Calculations on tetragonal Cd<sub>2</sub>SiTe<sub>4</sub> in I-42m, No. 121 (cell parameters taken from Hg<sub>2</sub>SiTe<sub>4</sub>) with HSE06 yield a calculated energy gap of 2.30 eV.
With revPBE0, we obtain for monoclinic C<sub>6</sub>H<sub>5</sub>N<sub>3</sub>OS in P2<sub>1</sub>, No. 4 (at p = 6 GPa) a calculated energy gap of 3.98 eV.
Calculations on tetragonal La<sub>2</sub>Cu<sub>4</sub>GeSb<sub>3</sub> in P-4m2, No. 115 with HSE06 yield a calculated energy gap of 0.00 eV.
With HSE06, we obtain for monoclinic CaPdSn in P2<sub>1</sub>/c, No. 14 a calculated energy gap of 0.00 eV.
With r2SCAN, we obtain for monoclinic OsSe<sub>2</sub>Br<sub>12</sub> in C2/m, No. 12 a calculated energy gap of 0.33 eV.
Calculations on rhombohedral Cs<sub>4</sub>BeAsP in R3m, No. 160 with rSCAN yield a calculated energy gap of 1.22 eV.
Calculations on HfSn4Se7Te3 in P3m1 with HSE06 yield a calculated energy gap of 0.00 eV.
Calculations on monoclinic Zn<sub>4</sub>S<sub>2</sub>SeTe in Pm, No. 6 ((001)-plane biaxial strain: -0.8%) with PBEsol yield a calculated energy gap of 0.63 eV.